Simulation summary

According to r2SCAN+rVV10, AgIO$_4$ [I4$_1$/a, tetragonal] has an E$_f$ of -0.18 eV per atom.
At the r2SCAN+rVV10 level, Cs$_2$Ba$_6$Pd [P$\bar{3}$m1, trigonal] shows an E$_f$ of -0.11 eV per atom.
At the PBE level, Cs$_2$Cu$_5$Au$_{12}$ [R$\bar{3}$m, rhombohedral] shows an E$_f$ of -0.03 eV per atom.
At the r²SCAN level, TlZn26S26F [P1] shows an E$_f$ of -0.98 eV per atom.
At the r²SCAN level, Ni$_5$Bi$_2$As$_4$ [P$\bar{3}$m1, trigonal] shows an E$_f$ of -0.21 eV per atom.
At the r²SCAN level, Rh$_4$GeSb$_2$P [Pm, monoclinic] shows an E$_f$ of -0.56 eV per atom.
At the r²SCAN level, RbAu$_5$ [P6/mmm, hexagonal] shows an E$_f$ of -0.21 eV per atom.
At the r2SCAN+rVV10 level, Sr$_2$ScO$_3$Cl [P4/nmm, tetragonal] shows an E$_f$ of -3.40 eV per atom.
According to r2SCAN+rVV10, Cs$_3$Sb$_2$Br$_9$ [P$\bar{3}$m1, trigonal] has an E$_f$ of -1.35 eV per atom.
At the r2SCAN+rVV10 level, InAs$_4$O$_6$I [P6/mmm, hexagonal] shows an E$_f$ of -1.15 eV per atom.
At the r2SCAN+rVV10 level, Cs$_2$YbI$_2$Cl$_2$ [I4/mmm, tetragonal] shows an E$_f$ of -2.21 eV per atom.
At the r²SCAN level, NdNiSi [I4$_1$md, tetragonal] shows an E$_f$ of -0.76 eV per atom.
At the r2SCAN+rVV10 level, chalcopyrite CuBSe2 [I-42d] shows an E$_f$ of -0.19 eV per atom.
According to vdW-DF-cx, LaCI [C2/m, monoclinic] has an E$_f$ of -0.95 eV per atom.
According to r²SCAN, ScBeSi [I4$_1$md, tetragonal] has an E$_f$ of -0.61 eV per atom.
According to r2SCAN+rVV10, LaRh [Pm-3m] has an E$_f$ of -0.65 eV per atom. As measured, LaRh (Cmcm) has a formation enthalpy of -113 kJ/mol (298 K, high temperature calorimetry).
At the r²SCAN level, PaSbO$_4$ [C2/c, monoclinic] shows an E$_f$ of -2.80 eV per atom.
According to PBEsol, ThCoSn [Pnma] has an E$_f$ of -0.48 eV per atom.
At the vdW-DF3-opt2 level, Bi(IO$_3$)$_2$Cl [P$\bar{1}$, triclinic] shows an E$_f$ of -0.58 eV per atom.
At the r2SCAN+rVV10 level, RbAuS [Cmcm, orthorhombic] shows an E$_f$ of -0.85 eV per atom.
At the r2SCAN+rVV10 level, NbAgSe₃ [Cmcm] shows an E$_f$ of -0.65 eV per atom.
At the r2SCAN+rVV10 level, Cs$_2$Cu(SH)S [C2/m, monoclinic] shows an E$_f$ of -0.92 eV per atom.
According to r2SCAN+rVV10, BaZnF$_4$ [Cmc2$_1$, orthorhombic] has an E$_f$ of -3.45 eV per atom.
According to BEEF-vdW, Na$_{16}$W$_5$Mo$_3$O$_{32}$ [P$\bar{4}$3m, cubic] has an E$_f$ of -2.19 eV per atom.
At the r²SCAN level, O3-NaScO$_2$ shows an E$_f$ of -3.11 eV per atom.
At the r²SCAN level, Mg$_2$In [P$\bar{6}$2m, hexagonal] shows an E$_f$ of -0.13 eV per atom.
At the r²SCAN level, LaAl$_2$ [P4/nmm, tetragonal] shows an E$_f$ of -0.46 eV per atom. Experimentally, LaAl2 (Fd-3m) has a formation enthalpy of -36 kcal/mol (298 K).
At the r2SCAN+rVV10 level, Sb2Te5O16F8 [P-1] shows an E$_f$ of -1.46 eV per atom.
According to r2SCAN+rVV10, ScIrBi [I4mm, tetragonal] has an E$_f$ of -0.66 eV per atom.
According to HSE06+D3, beta-NaFeO2-type ZnGeN$_2$ has an E$_f$ of -0.34 eV per atom.
At the r²SCAN level, TbNiGe$_3$ [Cmmm, orthorhombic] shows an E$_f$ of -0.62 eV per atom.
At the r²SCAN level, YCoNi [Imma, orthorhombic] shows an E$_f$ of -0.21 eV per atom.